Simulation summary

According to PET-MAD-S 1.6 (machine-learned potential), the (1 0 0) face of ordered Ga0.2Al0.8P0.4As0.6 (I-4m2, no. 119) (5.9 Å film) has an E_surf of 0.92 J m⁻².
According to DFT (PBEsol), the (110) surface of fluorite-type PtSn2 (Fm-3m) (11.4 Å film) has an E_surf of 0.75 J m⁻².
According to SCAN, the (11-20) surface of KIBr2 (R-3m) (7.9 Å film) (remark: doubtful: it includes the strain energy of another functional's geometry) has an E_surf of 0.09 J m⁻².
According to r²SCAN+rVV10, the (1 0 0) face of indium manganese fluoride (InMnF3) (C2/m, no. 12) (21.6 Å film) (remark: not the ground state; doubtful: it includes the strain energy of another functional's geometry) has an E_surf of 0.33 J m⁻².
According to r2SCAN meta-GGA, the (1 1 0) face of Mg4Au3Ga intermetallic (P4/mmm, no. 123) (6.9 Å film) has an E_surf of 0.83 J m⁻².
At the PET-OMat-S (machine-learned potential) level, the (110) surface of Sc4AgZn (P4/mmm) (4.6 Å film) shows an E_surf of 0.95 J m⁻².
According to r2SCAN meta-GGA, the (1 1 0) face of rubidium sodium ruthenium fluoride (Rb2NaRuF6) (Fm-3m, no. 225) (9.0 Å film) (remark: doubtful: the reference from which the result counts may be unsound) has an E_surf of 0.37 J m⁻².
At the r2SCAN meta-GGA level, the (11-20) surface of Zr3C2 (R-3m) (6.6 Å film) shows an E_surf of 2.65 J m⁻².
According to DFT-LDA, the (1 0 0) face of TiAgIn intermetallic (C2/m, no. 12) (14.3 Å film) (remark: doubtful: it includes the strain energy of another functional's geometry) has an E_surf of 1.47 J m⁻².
According to DFT (PBEsol), the (1 0 0) face of PSU (P4/nmm, no. 129) (9.3 Å film) has an E_surf of 1.47 J m⁻².
At the DFT (PBEsol) level, the (0 1 0) face of GeI3Tl (Pnma, no. 62) (6.5 Å film) shows an E_surf of 0.20 J m⁻².
At the SevenNet-0 (machine-learned potential) level, the (1 1 0) face of chromium rhodium telluride (CrRh2Te4) (C2/m, no. 12) (3.8 Å film) shows an E_surf of 0.38 J m⁻².
According to BEEF-vdW, the (110) surface of TiPtO4 (I41md) (13.8 Å film) (remark: doubtful: it includes the strain energy of another functional's geometry) has an E_surf of 1.28 J m⁻².
At the MACE-MPA-0 (machine-learned potential) level, the (100) surface of MgPb2S3 (Immm) (7.9 Å film) shows an E_surf of 0.34 J m⁻².
At the PET-OMAD-S (machine-learned potential) level, the (010) surface of WSi3C4 (Cm) (6.2 Å film) shows an E_surf of 2.23 J m⁻².
At the HSE06 hybrid DFT level, the (0 1 0) face of yttrium scandium germanide (YScGe2) (Pmc21, no. 26) (5.6 Å film) (remark: doubtful: it includes the strain energy of another functional's geometry) shows an E_surf of 1.49 J m⁻².
At the HSE06 hybrid DFT level, the (11-20) face of Hf2PSe (R3m, no. 160) (3.6 Å film) (remark: doubtful: it includes the strain energy of another functional's geometry) shows an E_surf of 1.15 J m⁻².
According to PET-OMat-S (machine-learned potential), the (0 1 0) face of orthorhombic CKNS (9.9 Å film) has an E_surf of 0.14 J m⁻².
According to HSE06 hybrid DFT, the (1 1 0) face of TaVW4 intermetallic (P4/mmm, no. 123) (8.9 Å film) (remark: doubtful: it includes the strain energy of another functional's geometry) has an E_surf of 3.43 J m⁻².
At the PET-MAD-S 1.6 (machine-learned potential) level, the (1 0 0) face of Ir3CuZn4 intermetallic (I4/mmm, no. 139) (8.4 Å film) shows an E_surf of 1.77 J m⁻².
At the r²SCAN+SOC level, the (1 0 0) face of BaAu2GaAl intermetallic (P4/nmm, no. 129) (6.9 Å film) (remark: doubtful: it includes the strain energy of another functional's geometry) shows an E_surf of 0.77 J m⁻².
At the DFT (PBEsol) level, the (1 0 0) face of Ag7Cu intermetallic (Cmmm, no. 65) (19.4 Å film) shows an E_surf of 1.25 J m⁻².
At the DFT (PBEsol) level, the (1 0 1) face of Ba3Mg2 intermetallic (P4/mmm, no. 123) (16.8 Å film) shows an E_surf of 0.51 J m⁻².
At the HSE06 hybrid DFT level, the (1 1 0) face of Ti5Ru4Rh intermetallic (P4/mmm, no. 123) (6.5 Å film) (remark: doubtful: it includes the strain energy of another functional's geometry) shows an E_surf of 2.74 J m⁻².
At the DFT (PBEsol) level, the (1 0 0) face of radium strontium fluoride (RaSr2F6) (I4/mmm, no. 139) (4.2 Å film) shows an E_surf of 0.43 J m⁻².
At the SevenNet-0 (machine-learned potential) level, the (101) surface of Hf5Mn4Fe (P4/mmm) (12.2 Å film) shows an E_surf of 2.53 J m⁻².
According to vdW-DF3-opt2, the (11-20) face of LaIrAl2 intermetallic (R3m, no. 160) (4.4 Å film) (remark: doubtful: it includes the strain energy of another functional's geometry) has an E_surf of 1.39 J m⁻².
According to MACE-MPA-0 (machine-learned potential), the (11-20) face of Br2Li4NNa (R-3m, no. 166) (5.7 Å film) has an E_surf of 0.25 J m⁻².
At the DFT (PBEsol) level, the (001) surface of MgV2O6 (C2/c) (10.8 Å film) shows an E_surf of 0.81 J m⁻².
According to HISS, the (1 1 0) face of hafnium tantalum tungsten silicide (HfTaW2Si2) (Fmm2, no. 42) (8.7 Å film) (remark: doubtful: it includes the strain energy of another functional's geometry) has an E_surf of 2.62 J m⁻².
According to PBEsol+D3(BJ), the (1 1 0) face of ordered Hg0.5Zn0.5O (I-42d, no. 122) (5.3 Å film) has an E_surf of 1.16 J m⁻².
At the HISS level, the (1 0 0) face of barium tantalum arsenide (Ba2TaAs3) (Cmcm, no. 63) (6.4 Å film) (remark: doubtful: it includes the strain energy of another functional's geometry) shows an E_surf of 0.61 J m⁻².